DFT results

[DFT (r2SCAN)] palladium silicide (space group P-62m), mode I cleavage on (10-10), Fe2P type structure, separation across a 1.49 Å gap, one half ending in Pd and Si, the other in Pd (remark: not checked against measurements): rigid work of separation (both faces together, unrelaxed) = 3.75 J/m², peak traction (in rigid separation) = 24.5 GPa, opening at the peak traction = 0.6 Å, rigid work of separation per broken bond = 0.53 eV
[DFT (r2SCAN)] rhenium (space group P63/mmc), mode I cleavage on (0001), interlayer spacing 2.23 Å at the cleavage plane (remark: not checked against measurements; in r2SCAN the structure is unstable, or nearly so, even before it's strained): rigid work of separation (both faces together, unrelaxed) = 6.16 J/m², peak traction (in rigid separation) = 44.3 GPa, opening at the peak traction = 0.54 Å, rigid work of separation per broken bond = 0.84 eV
[r2SCAN+rVV10 on r2SCAN geometries] indium(III) antimonide (space group F-43m), mode I cleavage on (111), interlayer spacing 2.84 Å at the cut, In termination on one face and Sb on the other (remark: not checked against measurements; may depend on the slab's thickness): rigid work of separation (both faces together, unrelaxed) = 1.819 J/m²